Calculated properties

We ran optB88-vdW//rev-vdW-DF2 on SiCl2I2 adsorbate on NiSi2(111), Si-terminated (remark: the same calculation in rev-vdW-DF2 missed its lab check on binding energies) and found that its Gibbs adsorption energy within the harmonic approximation at 200 °C and 10 Pa is 0.62 eV, its Gibbs adsorption energy within the harmonic approximation at 300 °C and 10 Pa is 0.88 eV and its Gibbs adsorption energy within the harmonic approximation at 400 °C and 10 Pa is 1.14 eV.
When the reaction HfCl3* → HfCl2* + Cl* (further dissociation; following HfCl4 → HfCl3* + Cl*; the grafted Hf is bonded to three O of the surface) on bare amorphous InGaZnO4 (1.16 nm² cell) is calculated with r2SCAN+rVV10 (remark: one patch of a glass that a learned potential made; other bonds change too; so low a frequency is only rough), the transition-state ν_imag (lower bound) is 30 cm^-1.
We ran r2SCAN+rVV10 on a (001)-oriented SrRuO3/P4mm-PbTiO3/SrRuO3 heterostructure with RuO2-terminated electrodes under short-circuit boundary conditions (13 cation planes thick, ending in PbO, cubic perovskite SrRuO3 strained to fit the film, abrupt single-domain model, at the interface that the polarization points toward) (remark: not checked against measurements) and found that its areal density of contacts between lead in the film and strontium in the electrode is 6.6 per nm², its minimum Pb(film)–Sr(electrode) interatomic distance d_min is 3.90 Å and its mean contact distance d(Pb_film–Sr_electrode) is 3.90 Å.
We ran scalar-relativistic LDA on a pair of neutral Na and Ar atoms in vacuum (lowest state identified, atoms colliding head-on, vs. initial relative kinetic energy) (remark: not checked against measurements) and found that its distance of closest approach at 1000 eV is 0.3921 Å and its distance of closest approach at 3000 eV is 0.2382 Å.
When bis(tert-butylimido)bis(dimethylamido)molybdenum adsorbed on model native oxide of W: a-WO3, 4.1 OH nm⁻² (lateral cell area 1.46 nm², under 10 Pa of gas) is calculated with transition-state theory on HSE06-D3(BJ)//r2SCAN+rVV10 (remark: not checked against measurements; one patch of a glass that a learned potential made), the log10 of the equilibrium fractional coverage of the molecular (non-dissociated) precursor state at 250 °C, ignoring its reactions is -6.5.
We ran ωB97M-V//r2SCAN+rVV10 on the reaction [CHO2]* + Ru(tmm)(CO)3 → [CHO2]Ru(tmm)(CO)2* + CO (Ru(tmm)(CO)3 = tricarbonyl(trimethylenemethane)ruthenium) at a full inhibitor layer of HCOOH (bound by HCOOH + OH* → CHO2* + H2O; 1.4 per nm²), less one molecule per cell, on methylated amorphous SiO2 (a model of SiOCH), with 2.8 Si-CH3 and 1.4 OH per nm² (1.45 nm² cell) (remark: not checked against measurements; one patch of a glass that a learned potential made; the slab may have a lower form) and found that its ΔE_rxn (separated reactants → adsorbed products) is 0.66 eV and its overall reaction energy, separated reactants to separated products is 0.91 eV.
When gaseous ZnCl(NCMe) (name: (acetonitrile)chlorozinc) is calculated with ωB97M-V//ωB97X-D3(BJ) (remark: not checked against measurements), the adiabatic electron affinity for forming the anion as weakly bound fragments is 2.24 eV.
We ran r2SCAN on r2SCAN+rVV10 geometries on a Cl atom (in Cl3Si; bonded to Si) of reacted SiCl4 (split into Cl3Si (on Hf and O) and Cl (on Hf)) on pristine monoclinic HfO2(-111) (θ = 0.76 nm⁻²) (remark: other products may be lower) and found that its initial-state Bader charge of Cl (no core hole) is -0.72 e, its Bader atomic charge q(Cl) in the core-hole final state, hole charge counted is 0.05 e and its core-hole-induced increase in the adsorbate's Bader electron count (overestimates CT) is 0.17.
We ran LDA on brookite TiO2 with 1 Al for Ti and 1 V for Ti in 16 formula units (lowest in energy of the arrangements tried, cell shape and volume relaxed) (remark: the same calculation in r2SCAN+rVV10 missed its lab check; these methods wrongly put other TiO2 phases below rutile; the brookite cell's phonons weren't tested) and found that its total-energy difference (this phase minus rutile) is -26.9 meV per formula unit.
When gaseous SiH2ClI (name: chloroiodosilane) is calculated with B2GP-PLYP-D3(BJ)//ωB97X-D3(BJ) (remark: not checked against measurements), the adiabatic electron affinity (AEA) is 0.73 eV and the first VDE of the corresponding monoanion is 2.46 eV.
When an intermediate formed when TiF4 undergoes gas-phase ligand exchange with Al(C2H5)3 to yield Ti(C2H5)F3 and Al(C2H5)2F (singlet, both breaking and forming bonds present) is calculated with ωB97M-V//ωB97X-D3(BJ) (remark: not checked against measurements), the ΔH(298 K) relative to separated reactants is -70.0 kJ/mol.
We ran optB88-vdW//rev-vdW-DF2 on the reaction CH2OH* → CH2* + OH* on Si-terminated hexagonal MoSi2(10-11) (remark: the same calculation in rev-vdW-DF2 missed its lab check; the surface itself rearranges) and found that its activation energy (Ea) relative to the adsorbed reactant state is 0.73 eV.
When the reaction CH3CO* → CH3C* + O* on Ru(0001) is calculated with RPBE//rev-vdW-DF2 (remark: not checked against measurements), the reaction energy with each species adsorbed separately is -0.98 eV.
We ran RPBE//rev-vdW-DF2 on *CH2CHC → *CHCHC + *H over Ir(211) (remark: not checked against measurements) and found that its reaction energy with each species adsorbed separately is -0.57 eV.
We ran r2SCAN+rVV10 on a free-standing (101)-oriented anatase TiO2 film (I41/amd, 4 cation layers thick) (2×1 supercell, 2 HF adsorbed on each surface per 39 Å² cell) (remark: not checked against measurements; these methods wrongly put other TiO2 phases below rutile) and found that its energy with respect to bulk rutile (P42/mnm) and gas-phase HF at 0 K is -112.9 meV per cation and its E_bulk(parent crystal) − E_bulk(rutile, P42/mnm) is -4.3 meV per cation.
When Cl_{N} in disilicon dinitride oxide [No. 36] is calculated with r2SCAN, the Q_Bader(Cl), q = +2 is -0.83 e, the Q_Bader(Cl), q = 0 is -0.81 e, the Q_Bader(Cl), q = -1 is -0.75 e and the Q_Bader(Cl), q = -2 is -0.75 e.
We ran PBE0-D3(BJ)/SMD//B3LYP-D4 on HF-assisted B–F bond hydrolysis in aqueous [B(OH)F2-F]⁻ (3 additional explicit water molecules, 1 M etchant, direct pathway without an adduct, not the lowest path found) (remark: this method missed its lab check) and found that its ΔG‡(25 °C, largest rise from reactants or any earlier minimum) is 97.6 kJ/mol.
We ran r2SCAN on S bound to a monovacancy in palladium [No. 225] (S at a site neighboring 8 Pd) (remark: run without spin, though r2SCAN would give the crystal moments) and found that its minimum S-Pd distance is 2.35 Å and its off-centre distance of sulfur from the closest ideal palladium site (vacated) is 0.70 Å.
When a Ga atom (bonded to 4 O at 1.81 to 1.86 Å) in amorphous In-Ga oxide (In:Ga = 1:5) (defect-free, quenched sample 1) is calculated with HSE06 on r2SCAN geometries (remark: such values missed their lab check; a learned potential made the glass), the ⁷¹Ga quadrupolar coupling constant C_Q is -20.4 MHz.
We ran r2SCAN+rVV10 on polar orthorhombic (Pca21) ZrO2 (clamped to the polar phase's (001) plane at +1% biaxial strain, in its own lowest orientation) and found that its effective coordination number of Zr is 6.7, its d_mean(Zr), bond length is 2.151 Å, its effective coordination number of O is 3.4 and its d_mean(O), bond length is 2.150 Å.
When the reaction Ru(EtCp)2 → Ru(EtCp)* + EtCp* (Ru(EtCp)2 = bis(ethylcyclopentadienyl)ruthenium) at a full inhibitor layer of butylphosphonic acid (bound by BuPO3H2 → PC4H10O3* + ½ H2; 5.4 per nm²), less one molecule per cell, on bare W(110) (1.48 nm² cell) is calculated with rev-vdW-DF2//r2SCAN+rVV10 (remark: not checked against measurements; from a constrained structure, not a true saddle; the inhibitors move aside, over an unknown barrier; the reference layer relaxed to a lower form), the transition-state energy referenced to the reactants at infinite separation is 9.33 eV, the energy barrier with respect to the adsorbed state is 9.83 eV and the ΔETS, inhibited minus uninhibited surface, each at its best site is 12.22 eV.
We ran r2SCAN+rVV10//rev-vdW-DF2 on the reaction CH3OH* → CH3O* + H* on Mo(110) precovered with 7.1 F per nm² (1.12 nm² cell) (remark: the same calculation in rev-vdW-DF2 missed its lab check on clean surfaces' barriers; the barrier may be too high, as the path starts above the reactants' lowest state; the layer rearranges into a higher form than its reference, and a lower one may exist; any barrier to entering the layer is left out) and found that its transition-state energy referenced to the vapor-phase reactant is -0.49 eV.
We ran harmonic transition-state theory on rev-vdW-DF2 on the reaction Ta(CH3)3Cl2* + Si* → Ta(CH3)3Cl* + SiCl* on Si-terminated TaSi2(10-12) (remark: this method missed its lab check on barriers; a lower path, on which other bonds change too, may exist) and found that its 200 °C forward rate constant per site at unit coverages, log10(k/s⁻¹) is -1.9, its 300 °C forward rate constant per site at unit coverages, log10(k/s⁻¹) is 0.7, its 400 °C forward rate constant per site at unit coverages, log10(k/s⁻¹) is 2.6 and its log10 kb (s⁻¹ per site, unit coverages) at 300 °C is -2.4.
When the reaction Ti(NH2)Br* + H* → Ti(NH2)* + HBr* on N/Ti-terminated TiN(100) is calculated with harmonic transition-state theory on optB88-vdW//rev-vdW-DF2 (remark: the same calculation in rev-vdW-DF2 missed its lab check on barriers; freeing the products takes more than this barrier; a lower minimum lies just before the saddle; a reactant or product has no intact minimum), the 200 °C forward rate constant per site at unit coverages, log10(k/s⁻¹) is -17.1, the 300 °C forward rate constant per site at unit coverages, log10(k/s⁻¹) is -11.8 and the 400 °C forward rate constant per site at unit coverages, log10(k/s⁻¹) is -8.0.
When Be on Zn's site in wurtzite ZnO [P63mc] (neutral, averaged over directions) is calculated with PBEsol (partly with r2SCAN force constants) + T-matrix and Boltzmann transport (remark: the same calculation in r2SCAN missed its lab check), the defect density required to reduce the lattice thermal conductivity by 10% at 300 K is 4.5e+19 cm^-3 and the defect density required to reduce the lattice thermal conductivity by 50% at 300 K is 5.5e+20 cm^-3.
We ran HSE06 on Si_{O} in tetragonal perovskite barium titanate (at the 1b Wyckoff position with 2 Ti nearest neighbours, average distance 2.05 Å) (remark: the perfect host is probably unstable at 0 K; the host's gap is unsure) and found that its ε(4+/2+) − Ev is 3.01 eV and its Ec − ε(4+/2+) is 0.35 eV.
We ran LDA on tetragonal (P42/nmc) HfO2 with Sn on 3.12% of the cation sites (stress-free, one quasi-random Hf31SnO64 cell) (remark: the same calculation in r2SCAN+rVV10 missed its lab check; functionals disagree widely) and found that its mean static k value at fixed strain is 59.7, its minimum principal value of the static relative permittivity tensor at fixed strain is 21.9, its middle principal static relative permittivity at fixed strain is 77.4 and its highest principal static relative permittivity at constant strain is 79.8.
We ran rev-vdW-DF2 on Ti on W's site in free-standing monolayer 2H-WSe2 (remark: such values missed their lab check) and found that its ε(-/2-) − Ev is 1.40 eV, its Ec − ε(-/2-) is 0.20 eV and its (-1/-2) transition level referenced to vacuum is -3.91 eV.
We ran HSE06 on r2SCAN geometries on an O atom (bonded to 1 Ga and 3 Zn at 1.88 to 2.11 Å) in amorphous In-Ga-Zn oxide (In:Ga:Zn = 2:3:1) (defect-free, quenched sample 1) (remark: such values missed their lab check; a learned potential made the glass) and found that its C_Q(¹⁷O) is -2.26 MHz.
We ran HSE06 on r2SCAN+rVV10 geometries on tetragonal (P42/nmc) HfO2 with Al on 6.25% of the cation sites and Ta on 6.25% of the cation sites (clamped to the polar phase's (001) plane at +2% biaxial strain, in its own lowest orientation, one quasi-random Hf28Al2Ta2O64 cell) (remark: not checked against measurements; the tetragonal cell is distorted, and is tetragonal only on average) and found that its calculated energy band gap (counting any defect levels) is 5.67 eV.
When the dissociation of HCO* into CH* and O* on N-terminated ε-TaN(10-11) is calculated with harmonic transition-state theory on RPBE//rev-vdW-DF2, the log10 of the rate constant of the forward reaction in s⁻¹ at 200 °C is 0.5, the log10 of the rate constant of the forward reaction in s⁻¹ at 300 °C is 2.8, the log10 of the rate constant of the forward reaction in s⁻¹ at 400 °C is 4.4 and the log10 kb (s⁻¹ per site, unit coverages) at 300 °C is -11.2.
When a nearest-neighbor V_{O}–V_{O} pair in alpha-alumina [No. 167] (charge-state-specific ground-state geometry) is calculated with r2SCAN (remark: not checked against measurements), the ε(2+/+) − Ev is 2.90 eV, the pressure dependence of the (+2/+1) level above EV, d(ET − EV)/dP is -19 meV/GPa and the ∂(E_CBM − ε(+2/+1))/∂P is 69 meV/GPa.